- MgY₂Se₃, slab cut parallel to the (001) plane, around 9 Å in thickness, indices relative to the ordered structure's axes, outermost Y exchanged for Lu: PBEsol+SOC WF 2.50 eV
- HfRh₃Ge₂ (space group P6₃/mmc, no. 194), (101̄0) facet, slab thickness = 3.7 Å: mTASK WF 4.13 eV
- Hf2CrSi2 (space group P4/mbm), (100) surface, 6.4 Å film: DFT (PBEsol) WF 3.87 eV
- Zr₄FeAg, slab cut parallel to the (110) plane, about 9 Å thick, with hafnium in place of the outermost zirconium: DFT (r2SCAN) WF 3.34 eV
- Ta₂Ni₃ (space group P4/nmm, no. 129), (100) facet, slab thickness = 9.4 Å: r²SCAN+SOC WF 4.24 eV
- LaPdAuSn₂ (space group P4/nmm, no. 129), (100) facet, slab thickness = 6.9 Å: r²SCAN+SOC WF 4.10 eV
- La₂Pd₆Sn (space group P3̄m1, no. 164), (101̄1) facet, slab thickness = 7.7 Å: hybrid DFT (HSE06) WF 2.81 eV
- Ti₃MoRh₂ (space group P3̄m1, no. 164), (101̄0) facet, slab thickness = 11.3 Å: AM05 WF 3.17 eV
- V₇Pt (space group I4/mmm, no. 139), (100) facet, slab thickness = 10.5 Å: DFT (r2SCAN) WF 4.76 eV
- Rb₂NiS₂, slab cut parallel to the (010) plane, around 11 Å in thickness, indices relative to the ordered structure's axes, outermost S exchanged for Se: DFT (PBEsol) WF 3.56 eV
- TiNi₂Sn (space group Fm3̄m, no. 225), (110) facet, slab thickness = 4.3 Å: WC WF 4.20 eV
- MgLaNi2Ga2 (space group P-3m1), (11-20) surface, 4.2 Å film: DFT (r2SCAN) WF 3.72 eV
- GdPd₂In (space group Fm3̄m, no. 225), (110) facet, slab thickness = 7.1 Å: HISS WF 3.46 eV
- NbW₃Mo₈ (space group Cmmm, no. 65), (010) facet, slab thickness = 4.7 Å: BEEF-vdW WF 4.26 eV
- CoNi₂Ga₃ (space group P4/mmm, no. 123), (101) facet, slab thickness = 10.7 Å: r²SCAN+rVV10 WF 4.39 eV
- PbFe₂HfO₆ (space group Pmn2₁, no. 31), (010) facet, slab thickness = 11.1 Å: DFT (PBEsol) (remark: not the ground state; doubtful) WF 4.46 eV
- V₆Mo (space group C2/m, no. 12), (100) facet, slab thickness = 8.9 Å: r²SCAN+SOC WF 3.93 eV
- Pd₅SnSe₂, isolated sheet: r²SCAN+rVV10 WF 5.02 eV
- CaVGe₃ (space group P6₃/mmc, no. 194), (101̄0) facet, slab thickness = 10.6 Å: HISS WF 4.16 eV
- MgSc₂Se (space group R3̄m, no. 166), (112̄0) facet, slab thickness = 7.2 Å: r²SCAN+D3(BJ)-ATM WF 3.20 eV
- ZrPd3 (space group I4/mmm), (100) surface, 5.9 Å film: DFT (PBEsol) WF 4.35 eV
- Sc₂CuSe (space group Cmcm, no. 63), (001) facet, slab thickness = 11.6 Å: DFT (r2SCAN) WF 3.30 eV
- MoRh4Pt4 (space group I4/mmm), (100) surface, 16.3 Å film: r²SCAN+SOC WF 5.11 eV
- Pt₅Al (space group P6̄2m, no. 189), (101̄0) facet, slab thickness = 8.3 Å: DFT (PBEsol) WF 5.39 eV